KBO4H4 (space group I4cm, #108) was studied in r2SCAN+rVV10, where its theoretical band gap equals 5.61 eV.
Within HSEsol, Bi2Au3Na2Rb (space group R-3m, #166) is found to have a formation energy of -0.35 eV atom⁻¹.